Computed values

r2SCAN run on lateral Nb diffusion within the coincidence-lattice interface of Ir(111) on Ti-terminated TiN(111), periodic interface cell with 16:13 surface cells, 13.9° between the lattices, TiN strain 0.8% × 0.8% (remark: this method missed its lab check; an idealized interface; metastable, as the host can rebuild around the defect) finished: energy of the pair of substitutional Nb and a vacancy on Ir sites above the most stable state of Nb there = 0.93 eV